crystal & symmetry & system & method & remark & result \\
\hline
niobium selenide Nb2Se & - & (100) film, thickness ~14 Å, Ta replacing the outermost Nb atoms & optB88-vdW & - & DOS near E_F (about ±0.2 eV) 0.520 states/eV per atom \\
RbFe2Te3 & Cmcm & neutral Rb vacancy, 24-atom cell & TM & - & DOS near E_F (about ±0.4 eV) 0.547 states/eV per atom; cell spin magnetic moment 0.001 μ_B; highest spin moment of any atom 2.442 μ_B \\
W3Mo3Pt2 & P-4m2 & neutral Pt vacancy (next to 8 Mo and 4 W), 32-atom cell, from the pure elements & MS1 & doubtful: it includes the strain energy of another functional's geometry & defect formation energy 4.7 eV \\
HfPd14Al intermetallic & P4/mmm & neutral vacancy on the Pd sublattice (site 3 of 5), 32-atom simulation cell, with respect to the elemental phases & GGA-PBEsol & - & defect formation energy 1.8 eV \\
cesium copper selenide CsCu5Se3 & Pmma & (100) surface plane, film thickness 5.0 Å & GGA-PBEsol & - & ionization potential (IP) 3.9 eV \\
RhPdCuAl intermetallic & F-43m & neutral Pd-on-Cu antisite defect, 32-atom supercell & GGA-PBEsol & - & DOS near E_F (about ±0.4 eV) 0.475 states/eV per atom \\
Nb2Mo4IrAl intermetallic & Pm & neutral Ir-on-Nb antisite defect (site 1 of 2), 32-atom simulation cell, with respect to the elemental phases & r²SCAN & - & defect formation energy -0.2 eV \\
Cd3S2Se & Fdd2 & (010) surface, 6.3 Å film & HSE & - & average distance from each atom to its closest neighbor 2.507 Å; slab thickness between the outermost nuclei 4.683 Å; minimum distance between any two atoms 2.465 Å \\
tin zirconium bromide SnZrBr6 & R-3 & (11-20) surface plane, film thickness 13.6 Å & r²SCAN & doubtful: the cells may differ in a second way, such as a distortion that only some of them made, so their differences needn't come from the stated change & surface energy σ 0.1 J/m² \\
B11 TiAg & P4/nmm & Mg substituting for Ti, 1 in 16 & HSE & doubtful & substitutional energy 0.8 eV \\
barium iridium rhodium silicide BaIrRhSi2 & I-4m2 & neutral Ir-on-Si antisite defect, 25-atom supercell & MS-PBEl & - & DOS near E_F (about ±0.4 eV) 0.426 states/eV per atom \\
BaAg2GeS4 & I222 & (001) surface plane, film thickness 8.0 Å & HSE12 & - & ionization potential (IP) 6.2 eV \\